Within r2SCAN meta-GGA, orthorhombic Nb₂HfPb₃O₉ in Cmmm (+2.4% biaxial strain parallel to (001), zero out-of-plane strain) is found to have a near-Fermi-level density of states (DOS, window half-width ≈ 0.4 eV) of 0.314 states/eV per atom and a mean in-plane normal stress in the tension-positive convention of 9.339 GPa.

trigonal ZnCoO₂ in P3m1 (ferromagnetic (0001) planes stacked antiferromagnetically) was studied in DFT (PBE) (remark: doubtful), where its near-Fermi-level density of states (DOS, window half-width ≈ 0.4 eV) equals 0.372 states/eV per atom.

Within vdW-DF-cx, monoclinic Ta₄TiZrSi₁₂ in P2 is found to have a near-Fermi-level density of states (DOS, window half-width ≈ 0.4 eV) of 0.258 states/eV per atom.

Within DFT-LDA, Ni3Sb2PBr in C2 (+1.5% uniaxial strain along [100]) is found to have a near-Fermi-level density of states (DOS, window half-width ≈ 0.4 eV) of 0.526 states/eV per atom.